[DFT (PBE)] cubic Sr2ZnMoO6, +2% uniaxial strain along [001], other dimensions held: strain-induced change in total energy = 2.578 meV per atom, σ (uniaxial, tension positive) = 3.597 GPa
[DFT (PBE)] TiTaNbCo9 (P4mm), +1.6% biaxial strain in the (100) plane, other dimensions held (remark: doubtful): strain-induced change in total energy = 8.961 meV per atom